Calculated properties

Formula	Space group	Case	observed	Method	Remark	Result
CoCu₄Sn	F4̄3m	-	-	HSEsol	not the ground state	density of states N(E) averaged over approximately EF ± 0.2 eV 0.358 states/eV per atom; spin polarization near the Fermi level -11.12 %; GH 44.60 GPa; Young's modulus (Voigt–Reuss–Hill average) 119.5 GPa; single-crystal elastic constant C11 178.0 GPa; single-crystal elastic constant C12 97.19 GPa
PdIn₂SnBi	P3m1	-	-	DFT-PBEsol	-	incompressibility 60 GPa
GeBi2SeTe3	R3m	+2.4% biaxial strain in the (11-20) plane	-	r2SCAN+rVV10	-	strain energy Es 6.688 meV per atom; avg. in-plane stress (+ = tension) 1.346 GPa
CaAl₂Ge₂	P3̄m1	-	-	SevenNet-0 (machine-learned potential)	-	lowest zone-centre optic mode frequency (negative when imaginary) 32.77 1/cm
GaAlB₃N₅	R3m	at 20 GPa	-	DFT (LDA)	-	volume 7 Å³/atom
WV₂	Fd3̄m	-	-	SevenNet-l3i5 (machine-learned potential)	-	lowest zone-centre optic mode frequency (negative when imaginary) 68.72 1/cm
tetrarooseveltite (BiAsO₄)	-	-	refractive index = 2.2 (β, at 589 nm, only one index listed)	r2SCAN+D3(BJ)-ATM	-	lowest zone-centre optic mode frequency (negative when imaginary) 79.58 1/cm; average ε∞ 4.965; orientationally averaged refractive index in the long-wavelength limit 2.228; double refraction (ne − no) -0.035
TaVCu₆Zn₄	I4/mmm	at 10 GPa	-	DFT (r2SCAN)	-	a-axis lattice constant 3.681 Å; unit-cell edge length c 21.42 Å; crystallographic density Dx 10.01 g/cm³; avg. NN distance rNN 2.531 Å; minimum first-shell coordination distance d_min of Cu 2.516 Å; maximum first-shell bond length around copper 2.658 Å
ZrPtNi₄	F4̄3m	at 7.5 GPa	-	DFT-PBEsol	-	lowest zone-centre optic mode frequency (negative when imaginary) 130.6 1/cm
HfZr₃Se₆Te₂	P3m1	(0001) in-plane biaxial strain of -1.5%	-	mBEEF	-	density of states N(E) averaged over approximately EF ± 0.4 eV 0.200 states/eV per atom
fluorite-type PtSn₂	-	-	-	DFT (LDA)	doubtful	density of states N(E) averaged over approximately EF ± 0.4 eV 0.434 states/eV per atom
CsRb₃K₂As₂	P3m1	at 2 GPa	-	hybrid DFT (HSE06)	-	volume 37 Å³/atom